Calculations on LaNiZnGa [R3m] with HSE12+SOC yield a theoretical VBM–CBM gap of 0.00 eV.
With DFT-LDA, we obtain for Ag2ZnGeSe2Te2 [C2] a K0 of 57 GPa.
With DFT (PBEsol), we obtain for KClF6 [R-3] a total (electronic + ionic) dielectric constant of 13.4.
Calculations on AuCoTe2 [P63/mmc] with DFT (PBEsol) yield a G_VRH of 20.40 GPa, a Hill-averaged Young's modulus of 56.11 GPa, a C11 of 86.30 GPa, a C12 of 42.46 GPa, a C13 of 63.40 GPa and a C33 of 261.7 GPa.
With r2SCAN meta-GGA, we obtain for CdSn2Se2Te [P3m1] ((0001) in-plane biaxial strain of +1.5%) a unit cell dimension a of 4.352 angstrom, a c-axis lattice parameter of 10.20 angstrom, a ρ_calc of 6.305 g cm⁻³, a nearest-neighbor distance averaged over all atoms of 2.982 angstrom, a d_min(Sn–first shell) of 2.996 angstrom and a longest Sn bond length in the first coordination shell of 3.137 angstrom.
With HSE06 hybrid DFT, we obtain for AlIn3Si2S2 [C2] a theoretical VBM–CBM gap of 1.59 eV.
Calculations on PbMg3SeTe3 [P3m1] with DFT-LDA (remark: doubtful: it includes the strain energy of another functional's geometry) yield a ΔEf of -0.71 eV/atom.
Calculations on Sr3Ag2Mg2P4 [P-3m1] (under biaxial strain of +2% in the (10-10) plane, other dimensions fixed) with HSE06 hybrid DFT yield a theoretical VBM–CBM gap of 0.80 eV.
With r2SCAN meta-GGA, we obtain for Ni4SiGe [Imma] a volume per atom of 11.7 Å^3/atom.
With DFT (PBEsol), we obtain for RbNaLi2Te2 [P4mm] a G_VRH of 9.51 GPa, a Hill-averaged Young's modulus of 24.25 GPa, a C11 of 42.87 GPa, a C12 of 5.11 GPa and a C13 of 12.86 GPa.
With r2SCAN meta-GGA, we obtain for CsOsF6 [R-3m] (remark: doubtful) an electron effective mass m* of 5.70 m_0.
With BEEF-vdW, we obtain for Zn2SnSiSbAs3 [P1] (remark: doubtful: the gap is so narrow that the bands may be crossed or inverted) a theoretical VBM–CBM gap of 0.07 eV.